DFT results

Within DFT-r2SCAN, Zn2PbSiAs4 [I-4, no. 82] is found to have a largest principal value of the r2SCAN BTE lattice thermal conductivity tensor at 300 K of 9.27 W/m-K.
SrHfP2 [I-42d, no. 122] (bands: hse06, direction: fastest, kelvin: 300, field: 100, length: 50) was studied in ensemble Monte Carlo (on r²SCAN's valleys corrected by HSE06) (remark: with imaginary phonons left out), where its maximum electron drift velocity equals 0.456 10⁷ cm/s, its applied field needed to bring electrons to 90% of their highest drift velocity equals 200 kV/cm, its relative decrease in electron velocity between the peak-velocity field and twice that field equals 14 %, its v_drift (electrons, F = 100 kV/cm) equals 0.28 10⁷ cm/s, its average energy per electron in an electric field of 100 kV/cm equals 0.056 eV and its transient electron drift velocity averaged over the initial 50 nm at 100 kV/cm equals 0.28 10⁷ cm/s.
ScMgGa2 [P4/mmm] was studied in DFT-r2SCAN, where its bulk modulus B_0 equals 74 GPa.
The (110) surface of Zn2TeS [I-42d] was studied in DFT-r2SCAN, where its γ_surf equals 0.38 J/m².
Within DFT-r2SCAN, Cu2GeTeS2 [Imm2, no. 44] is found to have a ΔE_f of -0.30 eV per atom.
Within DFT-HSE06, zincblende gallium arsenide is found to have a lattice thermal conductivity (LTC) along the highest-LTC direction, HSE06-BTE, 300 K of 45.05 W/m-K.
Within DFT-r2SCAN, rubidium metaphosphate [P21/c, no. 14] is found to have a ρ of 3.29 g/cc, a decomposition energy ΔE_d (compound minus competing phases) of -85 meV atom⁻¹ and a cohesive energy of 4.98 eV per atom.
Within DFT-r2SCAN, MgGa2SnN4 [Pc, no. 7] is found to have a bulk modulus B_0 of 163 GPa.
Within DFT-HSE06, hexagonal lanthanum oxysulfide is found to have a calculated band gap of 4.13 eV.
Within DFT-r2SCAN, CaSiTeO6 [P312, no. 149] is found to have a lattice thermal conductivity along the a axis at 300 K from the Boltzmann transport equation with r2SCAN of 17.35 W/m-K, a r2SCAN lattice thermal conductivity κ_L in the b direction at 300 K from the phonon Boltzmann equation of 17.35 W/m-K, a κ_L,c(300 K) from DFT (r2SCAN) + phonon BTE of 6.15 W/m-K, a phonon mean free path at which the normalized cumulative κ_L reaches 0.5 (BTE with r2SCAN, T = 300 K) of 46.7 nm, an average lattice thermal conductivity κ_L at 300 K without isotope scattering (Boltzmann transport equation, r2SCAN) of 13.93 W/m-K and a four-phonon scattering fraction for heat-carrying modes at 300 K from the Boltzmann transport equation with r2SCAN of 3.3 %.
Within Boltzmann equation in PET-OMat, on a structure that the potential relaxed and DFT didn't, Sc4Ga2O [I4/mmm, no. 139] (temperature: 300) (remark: without scattering by electrons; metallic, and in good metals electrons carry most of the heat; the lattice part leaves out scattering by electrons, so may be too high) is found to have a MLIP-BTE ⟨κ_lat⟩ at 300 K of 4.83 W/m-K, a highest principal lattice thermal conductivity at 300 K from the Peierls–Boltzmann equation with a machine-learned force field of 6.32 W/m-K, a smallest principal value of the MLIP-based BTE lattice thermal conductivity tensor at 300 K of 1.87 W/m-K, a ratio of maximum to minimum directional lattice thermal conductivity at 300 K from the Boltzmann transport equation with a machine learning interatomic potential of 3.39, a mean phonon thermal conductivity κ_ph at 300 K for isotopically pure material (Boltzmann transport, machine-learned force field) of 4.87 W/m-K and a κ_L along a at 300 K (MLIP, BTE) of 6.32 W/m-K.
Within DFT-HSE06, pentabismuth heptaoxide nitrate [P21/c, no. 14] is found to have a calculated band gap of 3.91 eV.
the Er5Ni3Al3Ge4(102) surface [Pmmn, no. 59] (no spin) was studied in DFT-r2SCAN, where its work function Φ equals 4.00 eV.
Within DFT-r2SCAN, Zr3AlO [Cmcm] is found to have a Drude plasma frequency calculated with r2SCAN of 3.61 eV, a 300 K resistivity of 8-nm-wide square nanowires calculated with the r²SCAN functional of 25.0 μΩ·cm, a resistivity due to phonon scattering at 77 K, calculated with Ziman's formula of 4.96 μΩ·cm, a τ_Drude (300 K, r2SCAN) of 9.8 fs, a temperature coefficient of resistivity (TCR) due to electron-phonon scattering at 300 K, calculated with r2SCAN of 0.382 % per K and a r2SCAN electrical resistivity anisotropy ratio (max/min) of 6.73.
Within a device simulation on DFT inputs, Tl2Sn2S5 [C2/c] (wavelength: 355, thickness: 2000, diameter: 80, bias: 5, gap: HSE06, bands: semilocal, electron mobility: 20, hole mobility: 1.5, permittivity: 10, shift: 1.25) (remark: with an input set by hand) is found to have an electron drift mobility in the photodiode of 20.0 cm² V⁻¹ s⁻¹ and a mobility μ_p of holes in the photodiode material of 1.5 cm² V⁻¹ s⁻¹.
Within r²SCAN+rVV10, MgBe2Se3 [Cmc21, no. 36] (temperature: 300) is found to have a κ_L,c(300 K) from DFT (r2SCAN) + phonon BTE of 20.04 W/m-K.
Cu7V6O19 [P-1, no. 2] was studied in Boltzmann equation in r²SCAN+U (remark: without scattering by spins), where its ratio of κ_ph along the most conductive direction to that along the least conductive (300 K, Boltzmann equation, r²SCAN+U) equals 1.42, its κ_lat along the lowest-conductivity axis (T = 300 K, BTE, r²SCAN+U) equals 1.78 W/m-K and its κ_l,avg at T = 300 K from r²SCAN+U equals 2.08 W/m-K.
Within r²SCAN+rVV10, BeZnSi2P4 [I-4, no. 82] is found to have a maximum acousto-optical figure of merit n⁶p²/(ρv³) for longitudinal sound waves of 5.18 10⁻¹⁵ s³/kg, a highest value of the Brillouin figure n⁷p²/(ρv) of 265.2 10⁻⁹ m² s/kg, a mean refractive index change per unit pressure of 1.07 10⁻³ per GPa and a max. stress optical coefficient (SOC) of 18.8 per TPa.
murdochite-type Ni6MnO8 [Fm-3m, no. 225] was studied in r²SCAN+U, where its calculated Kane energy E_P of the lowest direct interband transition equals 0.57 eV, its calculated optical absorption edge minus bandgap equals 0.39 eV, its optical birefringence at 589 nm equals 0.017 and its index of refraction at 589 nm equals 2.51.
calcium selenide [P63/mmc, no. 194] was studied in DFT-HSE06, where its atomic volume equals 32.1 Å³/atom.
FeAlTiO5 [Cmc21] was studied in Meep, on r²SCAN+U with the gap of HSE06, where its WGP ER (λ = 248 nm) equals 15.5 dB.
Within DFT-r2SCAN, the (332) surface of Ta2Ga [I4/mcm] is found to have a γ_surf of 2.59 J/m².
Within DFT-r2SCAN, the MgRh2P(110) surface [Pnma, no. 62] is found to have a work function Φ of 4.38 eV.
Na3BaGe3 [C2/m] (spin-orbit: if heavy) was studied in anisotropic Eliashberg theory in r²SCAN, where its anisotropic Eliashberg T_c (r2SCAN, with any spin-orbit correction) equals 0.0 K.